Simulation summary

Calculations on a (11-20) slab of rhombohedral PbSnSe2 (space group R-3m) (4.3-Å-thick slab) with PBEsol yield an ionization potential of 4.67 eV.

Calculations on a (100) slab of tetragonal InGa2As3 (space group I-4m2) (6.2-Å-thick slab) with PET-OMAD-S (machine-learned potential) yield a surface energy of 0.61 J/m2.

With PBEsol, we obtain for arsenopyrite-type RuSbTe a volume of 21.7 Å³/atom.

With PBEsol, we obtain for a (110) slab of tetragonal Co3Pd2 (space group I4/mmm) (7.4-Å-thick slab) a work function of 4.89 eV.

Calculations on a (0001) slab of quartz-type GeO2 (19.0-Å-thick slab) with HSE06@PBE yield an ionization potential of 9.76 eV.

Calculations on rhombohedral LaBi2FeO6 (space group R3) with r2SCAN yield a largest spin moment on one atom of 3.871 μB.

Calculations on a Br_Se center (site 1 of 4) in trigonal ordered In0.75Ga0.25Se (space group P3m1) (1 in every 16 substituted) with PET-OMat-S+D3(BJ) (machine-learned potential) yield a substitution energy of -0.02 eV.

Calculations on an In_Cd center (site 2 of 2) in monoclinic MgCd2Zn3O6 (space group Cm) (1 in every 6 substituted) with PBE yield a substitution energy of -0.71 eV.

With WC, we obtain for a (010) slab of orthorhombic MoMn (space group Cmmm) (4.2-Å-thick slab) a work function of 4.26 eV.

Calculations on a Vac_Cl⁰ center in orthorhombic LiCl (space group Immm) (54-atom supercell at +1.5% equibiaxial strain parallel to (110), Cl-rich growth conditions) with PBE (remark: doubtful: it includes the strain energy of another functional's geometry) yield a formation energy of 4.51 eV.

With PBE, we obtain for InGa2AlSb2As2 (space group Cm) (remark: doubtful) an elastic Debye temperature of 261.8 K.

With PBE+D3(BJ), we obtain for monoclinic TaHfSe4 (space group P2/m) a theoretical band gap of 0.00 eV.